First-principles data

- RuV5Te12 in C2/m, monoclinic: r2SCAN+rVV10 magnetization M 0.4 μB/atom
- Ag5Zn5Ga2 in C2/m: r²SCAN resistivity–mean free path product along the worst axis 14.8 ×10⁻¹⁶ Ω m²
- V6PtSn in Pm-3, cubic: r²SCAN interband imaginary permittivity ε″ at 0.5 eV 87, interband imaginary permittivity ε″ at 0.75 eV 52, interband imaginary permittivity ε″ at 1 eV 46, interband imaginary permittivity ε″ at 1.25 eV 48, interband imaginary permittivity ε″ at 1.5 eV 46, interband imaginary permittivity ε″ at 2 eV 32
- Hf2Cu2Ga in P4/mbm: r²SCAN N(EF) with SOC 0.50 per eV per atom
- CuMn5S8 in F-43m, cubic: r²SCAN Cu 3d contribution to N(EF) in states per eV per Cu atom 0.25, Mn 3d contribution to N(EF) in states per eV per Mn atom 0.43, S 3p contribution to N(EF) in states per eV per S atom 0.39
- Fe3Ir in P4/mmm, tetragonal: r²SCAN interband imaginary permittivity ε″ at 3 eV 18, interband imaginary permittivity ε″ at 5 eV 7.3
- Al(SeH)Se in Pm, monoclinic: r2SCAN+rVV10 formation energy -0.6 eV per atom
- C12H11N3 in P2_1, monoclinic: HSE06 calculated smallest direct gap 3.27 eV, calculated band gap with SOC 3.25 eV
- C16H24Cl4CuN2 in C2: r2SCAN+rVV10 principal EFG component Vzz at the N site 1.95 ×10²¹ V/m², ηQ(N) 0.25, N quadrupolar coupling constant CQ (absolute value) 0.965 MHz, position of the highest-frequency peak in the nitrogen NQR spectrum 0.785 MHz, principal EFG component Vzz at the Cu site -10.3 ×10²¹ V/m², ηQ(Cu) 0.00
- K2Tl3GaI6 in C2/m, monoclinic: r2SCAN+rVV10 average Bader charge of K 0.82 e, average Bader charge of Tl 0.59 e, average Bader charge of Ga 0.58 e, average Bader charge of I -0.66 e
- K3MnCl7 in P4/mbm: r2SCAN+U+rVV10 shifted to the HSE06 gap ordinary-ray index of refraction at a wavelength of 589 nm 2.40, index of refraction along c at a wavelength of 589 nm 2.42
- sulvanite-type Cu3NbS4: r²SCAN conduction-band density-of-states effective mass 2.7 m_0, effective density of states at the conduction band edge at 300 K 1.1e+20 cm^-3, E_CB2 − E_CB1 0.54 eV, hole effective mass mh* 0.98 m_0, hole density-of-states effective mass 2.3 m_0, NV (300 K) 8.5e+19 cm^-3
- PbMg3Br8 in R-3m, rhombohedral: HSE06 calculated smallest direct gap 4.64 eV, calculated band gap with SOC 3.63 eV, calculated lowest direct energy gap with spin–orbit effects 4.10 eV
- InBi2 in P2_1/m, monoclinic: r2SCAN+rVV10 crystallographic density Dx 9.26 g cm⁻³
- Ag5AsO6 in C2/m, monoclinic: r²SCAN real part of the relative permittivity at 633 nm 1.7, Im(ε) at 633 nm 2.7
- CoMnGaO4 in P4_122, tetragonal: r2SCAN+U depth of the opposite-spin VBM below the overall VBM 1.49 eV, E_CBM(opposite spin) − E_CBM 1.64 eV
- Ca4YMg5 in P4/mmm, tetragonal: r²SCAN calculated electronic band gap 0.0 eV
- LiCoC4O4 in P-43m, cubic: r²SCAN number of electrons in occupied 3d states per Co atom 7.7, cobalt 3d band centre (filled states only, valence band top at zero) -1.65 eV, number of electrons in occupied 2p states per C atom 2.2, carbon 2p band centre (filled states only, valence band top at zero) -5.21 eV, number of electrons in occupied 2p states per O atom 4.6, oxygen 2p band centre (filled states only, valence band top at zero) -6.35 eV
- Y2MgC in P6_3/mmc, hexagonal: r²SCAN (remark: metallic, and in good metals electrons carry most of the heat) bulk/shear modulus ratio 1.87, P-wave velocity VP 4.99 km s⁻¹, transverse wave speed cT 2.79 km s⁻¹, average speed of sound 3.11 km s⁻¹, Debye temp. 321 K, minimal lattice thermal conductivity (k_min) 0.71 W/m·K
- BaCaTa2O7 in Immm, orthorhombic: r²SCAN electron effective mass along b 0.37 m_0, effective electron mass in the a direction 0.41 m_0
- CdGa2I6 in R3, rhombohedral: r2SCAN+rVV10 average Bader volume of Cd 20.0 Å3, average Bader volume of Ga 17.1 Å3, average Bader volume of I 47.2 Å3
- SrIr2Al9 in P6/mmm, hexagonal: r²SCAN optical absorption per unit volume of a small spherical particle in water between 400 and 700 nm 8.6 μm²/μm³, optical absorption per unit volume of a small spherical particle in water between 700 and 1350 nm 3.5 μm²/μm³
- C23H30O9 in P1, triclinic: r2SCAN+rVV10 shifted to the HSE06 gap static refractive index n(0) 1.62, high-frequency dielectric constant 2.64, RI at 589 nm 1.65, long-wavelength refractive-index anisotropy 0.056, optical birefringence at 589 nm 0.064, Abbe no. 39
- K2Fe(SeO4)2·2H2O in P-1, triclinic: r2SCAN+U principal EFG component Vzz at the K site 1.28 ×10²¹ V/m², ηQ(K) 0.46, K quadrupolar coupling constant CQ (absolute value) 1.86 MHz, position of the highest-frequency peak in the potassium NQR spectrum 0.964 MHz, principal EFG component Vzz at the Fe site 18.8 ×10²¹ V/m², ηQ(Fe) 0.15
- elpasolite-type K2NaGaF6 in Fm-3m: HSE06 calculated electronic band gap 8.7 eV
- Ti2Co5SiB2 in P4/mbm: r²SCAN number of electrons in occupied 3d states per Ti atom 2.9, barycentre of the filled part of the Ti 3d band referenced to the Fermi energy -2.61 eV, number of electrons in occupied 3d states per Co atom 7.9, barycentre of the filled part of the Co 3d band referenced to the Fermi energy -2.59 eV, number of electrons in occupied 3p states per Si atom 3.0, barycentre of the filled part of the Si 3p band referenced to the Fermi energy -4.81 eV
- C13H13AgN2O2S in P-1, triclinic: r2SCAN+rVV10 bulk/shear modulus ratio 1.96, P-wave velocity VP 3.54 km s⁻¹, transverse wave speed cT 1.95 km s⁻¹, average speed of sound 2.18 km s⁻¹, Debye temp. 301 K, minimal lattice thermal conductivity (k_min) 0.90 W/m·K
- C28H16Cu2FeN12 in P-1, triclinic: r2SCAN+rVV10 formation energy 0.1 eV per atom
- BaMg5Zn2 in Immm, orthorhombic: r²SCAN hyperbolic window width 0.00 eV, interband ε2 averaged over 800–2500 nm 36
- Hf3Zr4Ti in Pmm2: r²SCAN formation energy 0.1 eV per atom
- Ra2HfSe2S2 in I4/mmm, tetragonal: r2SCAN+rVV10 Hf–S nearest-neighbor distance 2.49 Å, Hf–Se nearest-neighbor distance 2.70 Å, Ra–Se nearest-neighbor distance 3.33 Å
- BaZnTeO5 in C2/c: r²SCAN calculated electronic band gap 2.2 eV